crystal, symmetry, functional, E_form [eV atom⁻¹]
Sn2MoO6, P42/mnm, HSEsol, -1.80
diamond cubic silicon, Fd-3m, r²SCAN, 0.00
RbCaF3, Pnma, r²SCAN, -3.73
Ge2TeS, P21/m, HSE06, -0.09
pyrochlore bismuth iridate, -, r²SCAN, -1.11
Sc2TeS2, P-3m1, HSE06+D3, -1.87
Mg5Te4S, I-4, r2SCAN+rVV10, -1.14
ErCuSe2, P3m1, r2SCANh, -1.49
CrRuP, Pnma, r²SCAN, -0.63
NbNi2B2, I4/mmm, r²SCAN, -0.55
CaTi4O9, P4/n, HSE06, -3.13
YMoO3, Pnma, r2SCAN+U+rVV10, -2.98